Computed values

crystal & case & method & remark & isotropic ¹⁷O hyperfine constant a$_{iso}$ [MHz] & ¹⁷O HFC tensor principal value of least magnitude [MHz] & intermediate-magnitude principal value of the ¹⁷O hyperfine tensor [MHz] & largest-magnitude principal component of the oxygen-17 hyperfine interaction [MHz] \\
\hline
amorphous phase of InGaZnO$_4$ (3 K/ps quench) & O atom (neighbours Ga at 1.94 Å (which has 5 O), Ga at 1.99 Å (5 O), Zn at 2.06 Å (4 O), In at 2.22 Å (6 O); H at 2.24 Å; 2.24 Å from the defect) at interstitial H (charge 0; as H on metal; nearest metals In at 2.0 Å, Ga at 2.1 Å, Ga at 2.7 Å, Ga at 2.7 Å and In at 2.8 Å) & r2SCAN & a learned potential made the glass; the structure isn't a minimum in HSE06; this form is never the stable one in HSE06 & -16.4 & -2.0 & -2.1 & -45.0 \\